PBE+rVV10L gives neutral V_Mo in MoS4W [P-6m2, no. 187] (24-atom cell) (remark: doubtful: the moment doesn't fit the electron count, so bands are partly filled on this k-mesh) a total magnetic moment per cell of 1.811 Bohr magnetons and a maximum site-projected spin moment of 0.257 Bohr magnetons. PBE predicts that Sc substituting for Fe in Bi2AlFeO6 [R3] (1 in 4) (remark: not the ground state) has a total magnetic moment per cell of 15 Bohr magnetons and a maximum site-projected spin moment of 4.140 Bohr magnetons. PBE predicts that Mg_Na in LiNaNb2O6 [R3, no. 146] (1 in 4) (remark: doubtful) has a total magnetic moment per cell of 0.331 Bohr magnetons and a maximum site-projected spin moment of 0.075 Bohr magnetons. PBE+D3(BJ) gives As_S (site 1 of 5) in S5SeSn3 [P3m1, no. 156] (1 in 20) (remark: doubtful) a total magnetic moment per cell of 0.109 Bohr magnetons and a maximum site-projected spin moment of 0.020 Bohr magnetons. SCAN predicts that neutral V_Na (site 2 of 4) in GeNa4O6Si [Cm, no. 8] (24-atom cell) has a total magnetic moment per cell of 1 Bohr magnetons and a maximum site-projected spin moment of 0.180 Bohr magnetons. r2SCAN predicts that neutral V_Na in KNaNbO6Sb [F-43m, no. 216] (40-atom cell) (remark: doubtful) has a total magnetic moment per cell of 0.320 Bohr magnetons and a maximum site-projected spin moment of 0.015 Bohr magnetons. r2SCAN predicts that Ba substituting for Cs in CsKH2 [R-3m] (1 in 7) (remark: doubtful: the k-mesh, or the interpolation on it, may be too coarse) has a total magnetic moment per cell of 0.383 Bohr magnetons and a maximum site-projected spin moment of 0.015 Bohr magnetons. PBE0 gives neutral V_Li (8-fold site) in body-centered tetragonal BLi3N2 (24-atom cell) (remark: doubtful) a total magnetic moment per cell of 0.500 Bohr magnetons and a maximum site-projected spin moment of 0.114 Bohr magnetons. r2SCAN+rVV10 gives As_S (site 2 of 2) in GaIn3S2Se2 [P3m1, no. 156] (1 in 8) (remark: doubtful: the moment doesn't fit the electron count, so bands are partly filled on this k-mesh) a total magnetic moment per cell of 0.556 Bohr magnetons and a maximum site-projected spin moment of 0.076 Bohr magnetons. PBEsol predicts that F_O in O2Th [I4/mmm, no. 139] (under -2% of biaxial strain in the (001) plane, 1 in 16) has a total magnetic moment per cell of 1 Bohr magnetons and a maximum site-projected spin moment of 0.039 Bohr magnetons. BLYP predicts that Pb_Co in CoKO2 [Cmme, no. 67] (1 in 8) has a total magnetic moment per cell of 3 Bohr magnetons and a maximum site-projected spin moment of 2.537 Bohr magnetons. PBEsol+D3(BJ) predicts that neutral V_O (site 2 of 3) in BaO5Sr4 [Immm, no. 71] (30-atom cell) (remark: doubtful: a missing or small moment may come from starting with too little spin, or none) has a total magnetic moment per cell of 0.000 Bohr magnetons and a maximum site-projected spin moment of 0.000 Bohr magnetons. PBEsol gives B_Si in O4SiTi [C2, no. 5] (1 in 6) a total magnetic moment per cell of 1 Bohr magnetons and a maximum site-projected spin moment of 0.155 Bohr magnetons. PBE predicts that neutral N_i in NY [F-43m, no. 216] (32-atom cell) has a total magnetic moment per cell of 1 Bohr magnetons and a maximum site-projected spin moment of 0.230 Bohr magnetons. PBEsol gives Cd substituting for Ni (site 1 of 3) in CaHfNi10 [P6/mmm] (3.33% Cd) (remark: doubtful) a total magnetic moment per cell of 6.291 Bohr magnetons. LDA gives Ga_Sn (4-fold site) in CGe2Si2Sn [P3m1, no. 156] (16.7% Ga) (remark: doubtful) a total magnetic moment per cell of 0.001 Bohr magnetons and a maximum site-projected spin moment of 0.000 Bohr magnetons. LDA gives Br_Se (6-fold site) in a sheet of SSb4Se2Te3 (1 in 4) (remark: doubtful) a total magnetic moment per cell of 0.333 Bohr magnetons and a maximum site-projected spin moment of 0.056 Bohr magnetons. PBEsol predicts that Pb substituting for Li (site 1 of 2) in Li2TaNbO6 [R3] (1 in 8) (remark: doubtful) has a total magnetic moment per cell of 0.048 Bohr magnetons and a maximum site-projected spin moment of 0.005 Bohr magnetons. PBEsol predicts that Cd substituting for Al in La2ScAlO6 [R-3] (1 in 4) has a total magnetic moment per cell of 1 Bohr magnetons and a maximum site-projected spin moment of 0.141 Bohr magnetons. LDA gives a neutral In vacancy (site 3 of 3) in InGaAs2 [P3m1] (36-atom cell) (remark: doubtful: the moment doesn't fit the electron count, so bands are partly filled on this k-mesh) a total magnetic moment per cell of 0.596 Bohr magnetons and a maximum site-projected spin moment of 0.093 Bohr magnetons. r2SCAN+rVV10 predicts that neutral V_Al in AlGaO6Sc2 [R3, no. 146] (40-atom cell) has a total magnetic moment per cell of 3 Bohr magnetons and a maximum site-projected spin moment of 0.491 Bohr magnetons. r2SCANh gives neutral v_Ta (site 3 of 3) in O10Ta3V [Amm2, no. 38] (28-atom cell) (remark: doubtful: differences from other cells or methods may come from unequal k-meshes, smearings or other settings) a total magnetic moment per cell of 5 Bohr magnetons and a maximum site-projected spin moment of 0.999 Bohr magnetons. PBE gives neutral V_La in A-type La2O3 (under +2% of biaxial strain in the (0001) plane, 30-atom cell) (remark: doubtful) a total magnetic moment per cell of 2.996 Bohr magnetons. mBJ predicts that Sn substituting for Au in NaAuF4 [I4/mcm] (1 in 4) has a total magnetic moment per cell of 1 Bohr magnetons and a maximum site-projected spin moment of 0.631 Bohr magnetons.